DFT results

Task: estimate the rev-vdW-DF2 result for Ti₃VS₃Se₅ [P3m1, no. 156] (uniaxial strain ε = -1.5% along [11̄00]).
Answer: a-axis lattice constant 3.350 Å, lattice parameter c 24.60 Å, calculated density 4.715 g/cm3, avg. NN distance r_NN 2.487 Å, distance from vanadium to the closest atom in its first coordination shell 2.399 Å and longest center-to-vertex distance in the V coordination polyhedron 2.418 Å

Q: What does DFT (r2SCAN) give for Ta₃Nb₄C₂N₅ [R3m, no. 160] (under an applied pressure of 12 GPa)?
A: The a-axis lattice constant is 3.104 Å, the lattice parameter c is 53.07 Å, the calculated density is 11.35 g/cm3, the avg. NN distance r_NN is 2.165 Å, the distance from niobium to the closest atom in its first coordination shell is 2.156 Å and the longest center-to-vertex distance in the Nb coordination polyhedron is 2.295 Å.